Computed values

SrO:Be (rock salt, 4 Be_Sr in 16 f.u.), one quasi-random cell, stress-free, space group P1, pseudocubic axes a ≤ b ≤ c, single domain at 0 K and fixed strain; PBEsol (remark: not checked against measurements); dielectric constant along b between fields of ±1 MV/cm 13.8; field-induced polarization at 1 MV/cm along the b axis, for the stiffer field polarity 1.13 μC cm⁻²; energy storage density at 1 MV/cm along b, in the stiffer direction 0.57 J/cm³; P_ind along b at 1 MV/cm (softer field polarity) 1.14 μC cm⁻²; stored energy density ∫E dP from 0 to 1 MV/cm along b, on the softer side of the P–E curve 0.57 J/cm³
corundum (alumina), vanadium at the aluminum position, charge 0, spin 1, about C3 symmetry, nucleus: O with 3 Al at 1.84 to 1.97 Å and 1 V at 1.95 Å, 1.95 Å from the atom with the most spin, mean of 3 alike; HSE06; oxygen-17 hyperfine interaction tensor eigenvalue closest to zero 0.77 MHz; principal component of A(¹⁷O) with the second-largest magnitude 3.52 MHz; ¹⁷O A-tensor eigenvalue of largest magnitude 5.72 MHz; core contribution to the ¹⁷O Fermi contact term 0.67 MHz
monoclinic hafnium oxide [P2_1/c], Sn_Hf–Ba_Hf, charge -2; r2SCAN (remark: such values missed their lab check, which had only other elements); initial-state Hf 4f ΔBE referenced to the defect-free host (1 atom, distance to defect center 3.0 Å, algebraic minimum over 2 nonequivalent sites at that distance) -0.71 eV; initial-state Hf 4f core-level shift (CLS, binding-energy scale) from pristine bulk for one atom in the shell 3.0 Å from the defect center, higher in value of the shell's 2 site classes -0.43 eV
hydroxylated monoclinic ZrO2(001) with 7.5 bridging OH per nm², etch step *Zr + *OH + HF(g) + H2O(g) → *Zr-F + H2O(g) + H2O(g) (HF turning OH into H2O, with H2O as the proton's relay), 1.07 nm² cell; transition-state theory on HSE06-D3(BJ)//r2SCAN+rVV10 (remark: not checked against measurements; the barrier may be largely the molecule's release from another site; the products lie above the transition state); log10 of the rate constant in s⁻¹ for reaction from the adsorbed state at 25 °C 4.2; log10 of the rate constant in s⁻¹ for reaction from the adsorbed state at 250 °C 8.1; log10 of the rate constant in s⁻¹ for reaction from the adsorbed state at 600 °C 10.1